Within r2SCAN+rVV10, zirconium substituted on the hafnium site at the 180° domain wall on (010) in ferroelectric Pca2_1 HfO2 (tetragonal pattern preserved, polar layers aligned, ε = -2% biaxial ⊥ polar axis, q = 0, site (0, 0, 0) in the non-polar parent cell, 52 Å² of wall per defect) (remark: not checked against measurements) is found to have a binding energy to the wall (positive if they attract) of 0.040 eV and a size of its energy difference between the two domains of 0.000 eV.